[r2SCAN] YCoGe (Pnma), (001) surface, ending in Y over Ge: work function φ = 2.16 eV
[r2SCAN] SrAg2Si2 (001) (I4/mmm, No. 139), top layer Si, then Sr: work function φ = 4.70 eV
[r2SCAN] monoclinic Ta6S (001), top layer TaS, then Ta: work function φ = 4.08 eV
[r2SCAN] Ba4Zn3Al (Pmm2), (001) surface, ending in Ba over Zn and Zn: work function φ = 1.93 eV
[r2SCAN] YRu3B2 (11-20) (P6/mmm, No. 191), top layer YRuB2, then 2 Ru: work function φ = 3.75 eV
[r2SCAN] NbCoSi (100) (Pnma, No. 62), top layer Nb, then Nb: work function φ = 3.76 eV
[r2SCAN] CaIr3Si7 (R-3c), (11-23) surface, ending in Ca over Si: work function φ = 3.66 eV
[r2SCAN] Co3Al2B2 (110) (Cmmm, No. 65), top layer Al, then B: work function φ = 4.90 eV
[r2SCAN] HfZrO (100) (P21/c, No. 14), top layer Hf, then O: work function φ = 3.43 eV
[r2SCAN] TiRuRhGa (F-43m), (111) surface, ending in half a plane of Ti over Rh: work function φ = 3.36 eV
[r2SCAN] Mn2FeAl (Imm2), (011) surface, ending in half a plane of Mn over Mn and Fe: work function φ = 3.81 eV
[r2SCAN] SrCa6Ag2 (001) (C2/m, No. 12), top layer half a plane of Sr, then Ca: work function φ = 2.61 eV
[r2SCAN] RuPdAl2 (001) (P4/mmm, No. 123), top layer Pd, then Al: work function φ = 4.31 eV
[r2SCAN] kappa-Zr9Mo4B (0001), top layer half a plane of Mo, then 3 Zr: work function φ = 3.33 eV
[r2SCAN] TmAgSi (0001) (P-62m, No. 189), top layer Ag3Si2, then Tm3Si: work function φ = 4.80 eV
[r2SCAN] orthorhombic copper germanium selenide (101), top layer 3 Se, then Ge: work function φ = 5.90 eV
[r2SCAN] Y5Hf3N8 (R-3m), (01-12) surface, ending in Y2Hf2N4 over 2 N: work function φ = 1.77 eV
[r2SCAN] Ru4Al13 (001) (C2/m, No. 12), top layer Al, then Al and 2 Ru: work function φ = 4.41 eV
[r2SCAN] PdCrTeO6 (001) (P42nm, No. 102), top layer Cr, then 2 O: work function φ = 4.32 eV
[r2SCAN+rVV10] Y3AlC3 (001) (Pmma, No. 51), top layer 2 Y, then C: work function φ = 3.22 eV
[r2SCAN] SrHgPb (10-10) (P63mc, No. 186), top layer 2 Sr, then HgPb: work function φ = 2.29 eV
[r2SCAN] SrZn11 (I41/amd), (101) surface, ending in Sr over 2 Zn: work function φ = 3.11 eV
[r2SCAN] Ni2FePdO6 (01-12) (R3, No. 146), top layer 2 O, then NiFe: work function φ = 5.74 eV
[r2SCAN] EuNi5As3 (001) (Cmcm, No. 63), top layer Ni, then Ni and As: work function φ = 4.21 eV
[r2SCAN] Ca3Ga4Ge2 (201) (C2/m, No. 12), top layer Ga, then GaGe: work function φ = 4.78 eV
[r2SCAN] Y2Ir5B4 (Fmmm), (010) surface, ending in Y2Ir over 2 B: work function φ = 4.27 eV
[r2SCAN] SrCdGe (Pnma), (101) surface, ending in SrGe over Sr: work function φ = 2.73 eV
[r2SCAN] Ta5Si (Cmmm), (010) surface, ending in 2 Ta over 2 Ta: work function φ = 4.91 eV
[r2SCAN] β1-NiZn (P4/mmm), (001) surface, ending in Ni over Zn: work function φ = 4.77 eV
[r2SCAN] Ba4Ag3Ga (100) (Pmm2, No. 25), top layer Ba2AgGa, then Ba2Ag2: work function φ = 2.71 eV
[r2SCAN] TiCrP (0001) (P-62m, No. 189), top layer Ti3P, then Cr3P2: work function φ = 3.52 eV
[r2SCAN] Ge5Si11 (010) (P1, No. 1), top layer Ge, then Si and Si: work function φ = 4.84 eV